At the HSE06 level, a gold substitutional paired with an indium substitutional in Si (charge +1, spin 1/2, about Cs symmetry, nucleus: Si with 3 Si at 2.33 to 2.35 Å and 1 In at 2.54 Å, 6.27 Å from the atom with the most spin) (remark: the isotropic part lacks core polarization) shows a principal ²⁹Si hyperfine value (smallest in size) of -6.76 MHz, a principal ²⁹Si hyperfine value (middle in size) of -6.96 MHz and a principal ²⁹Si hyperfine value (largest in size) of -28.0 MHz.

According to HSE06, Hg on Si's site in beta-Si3N4 in P63/m (charge 0, spin 1, about Cs symmetry, nucleus: Si with 4 N at 1.72 to 1.73 Å, 1.73 Å from the atom with the most spin) (remark: the isotropic part lacks core polarization) has a principal ²⁹Si hyperfine value (smallest in size) of 13.2 MHz, a principal ²⁹Si hyperfine value (middle in size) of 13.9 MHz and a principal ²⁹Si hyperfine value (largest in size) of 13.9 MHz.